| Formula | Symmetry | Case | Method | Result | expt. |
|---|---|---|---|---|---|
| Ca6SeTe3S2 | C2, no. 5 | - | LDA | calculated smallest direct gap 2.066 eV | - |
| Mg4STe3 | Cm, no. 8 | (001) biaxial strain, ε = -1% | HSE06 | calculated smallest direct gap 2.795 eV | - |
| Mg5ZnO6 | P-4m2, no. 115 | at a pressure of 3 GPa | DD-r2SCANH | calculated smallest direct gap 6.017 eV | - |
| Rb2LiSb | F-43m, no. 216 | - | evGW0@r2SCAN | calculated smallest direct gap 1.962 eV | - |
| CuGaS2 | R-3m, no. 166 | - | HSE06 | calculated smallest direct gap 2.498 eV; reciprocal of the direction-averaged inverse hole effective mass 0.575 m0 | CuGaS2 (chalcopyrite, I-42d): band gap 2.5 eV (298 K, direct), hole mass 0.69 m_e |
| Ruddlesden-Popper Ba2ZrO4 | I4/mmm | -4.5% biaxial strain in the (001) plane, other dimensions held | RS-DDH+SOC | calculated smallest direct gap 5.508 eV | - |
| GeSi7 | P-43m | +2.4% uniaxial strain along [111] | WC | calculated smallest direct gap 0.217 eV | - |
| monoclinic CaGe2O5 | - | (001) plane strained biaxially by +2%, remaining dimensions unchanged | HSE06 | calculated smallest direct gap 4.311 eV | - |